* CdI2-type MgI2 (space group P-3m1, no. 164), freestanding sheet, 2L: PBE+D3(BJ) EA 2.72 eV
* CrOCl, neutral O-site vacancy in a sheet, 24-atom supercell: vdW-DF-C09 EA 4.96 eV
* mercury zinc bismuth bromide (HgZnBiBr) (space group P3m1, no. 156), (11-20)-oriented surface, 7.0 Å thin film: GGA-PBE EA 4.07 eV
* GaSe (space group P-6m2), sheet, 4 layers: PBEsol+D3(BJ) EA 3.95 eV; vs lab value: GaSe (phase not stated): electron affinity = 3.35 eV
* MoSTe, freestanding sheet: PBE0@PBE (remark: doubtful) EA 4.11 eV
* antifluorite Mg2Ge(111) surface (space group Fm-3m, no. 225), 18.4 Å thin film: PW91 EA 2.87 eV
* ordered InP0.5As0.25Sb0.25(010) surface (space group Cm, no. 8), 8.7 Å thin film: r²SCAN EA 3.96 eV
* Bi2Te3 (space group R-3m), sheet, 3 layers: PBE+D3(BJ) EA 4.46 eV; vs lab value: Bi2Te3 (R-3m): electron affinity = 5.2 eV
* strontium gallium tantalum oxide (Sr2GaTaO6) (space group I4/m, no. 87), (100)-oriented surface, 11.1 Å thin film: r²SCAN EA 2.33 eV
* Cd2As2O7, (110)-oriented film, around 11 angstroms thick, outermost oxygen swapped out for selenium: PBE0@PBE EA 3.94 eV
* B1 MgO(110) surface, 4.5 Å thin film: LAK EA 3.04 eV; vs lab value: MgO (Fm-3m): electron affinity = 1 eV
* ordered In0.4Ga0.2Al0.4As(010) surface (space group Cm, no. 8), 8.3 Å thin film: HSE06@PBE EA 3.75 eV